First-principles data

Task: estimate the PBEsol result for orthorhombic As₃Cd₂Cs₄Mg₂P [Fmm2].
Answer: volume per atom 29.8 Å³/atom